First-principles data

Calculations on the Hf-O pair (Hf<sub>Si</sub>–O<sub>i</sub>) in low quartz (silicon dioxide) (charge +2, spin 1, about C1 symmetry, nucleus: Hf with 6 O at 1.89 to 2.62 Å, part of the defect, 3.44 Å from the atom with the most spin) with DD-PBE0 on HSE06 geometries yield a ∫(ρ↑ − ρ↓) dV over the atom's Voronoi cell of -0.001 electrons.

With PBEsol ΔSCF on r2SCAN+rVV10 geometries, we obtain for a surface Hf atom (bonded to 6 O, and to N of the adsorbate; 1.3 Å below the adsorbate-free surface's top heavy atom; one of 3 alike) beside the adsorbed product of the step ZrCp(NMe2)3 → Zr(C5H5)(NMe2)2* + NMe2* on pristine (-111) facet of m-HfO<sub>2</sub> (surface coverage 0.76 nm⁻²) (remark: its lab check passed, but had no case like this; its calibration, in a metal, may not carry over; the product may have lower forms; less sure for a transition metal in a compound) a Hf 4f7/2 binding energy (referenced to the vacuum level of the adsorbate-free surface, calibrated to one measured line) of 21.20 eV.